DFT results

BiAsTe3 in C2/m was studied in r2SCAN+U+rVV10, where its bulk modulus equals 26 GPa.

MgZnO2 in P4/mmm was studied in r2SCAN, where its bulk modulus equals 180 GPa.

Mo5O2S8 in Cmcm was studied in r2SCAN, where its bulk modulus equals 43 GPa.

Within r2SCAN, BeAl2SnN4 in Pc is found to have a bulk modulus of 189 GPa.

Ca2YAgTe4 in I4/mmm was studied in r2SCAN+rVV10, where its bulk modulus equals 46 GPa.

Cs2Li2Ge4Ta2O15 in R32 was studied in r2SCAN, where its bulk modulus equals 63 GPa.

Er5OsGe3 in P6_3/mcm was studied in r2SCAN, where its bulk modulus equals 78 GPa.

NaZr2O2 in R-3m was studied in r2SCAN, where its bulk modulus equals 114 GPa.

NiSn2 in Fm-3m was studied in r2SCAN, where its bulk modulus equals 94 GPa.

Within r2SCAN+rVV10, CsZr6GaSi9Te2 in P-4m2 is found to have a bulk modulus of 94 GPa.

La6Zr3N10 in C2/m was studied in r2SCAN, where its bulk modulus equals 128 GPa.

Within r2SCAN+rVV10, EuAg7GaSn3Te4Se8 in P1 is found to have a bulk modulus of 35 GPa.

Within r2SCAN, ScRu2OsAlSi3 in P-1 is found to have a bulk modulus of 193 GPa.

Within r2SCAN, SrLaAgTe3 in Pnma is found to have a bulk modulus of 35 GPa.

KIrTe2 in R-3m was studied in r2SCAN+rVV10, where its bulk modulus equals 52 GPa.

Within r2SCAN, Na23Nb8O32 in P1 is found to have a bulk modulus of 69 GPa.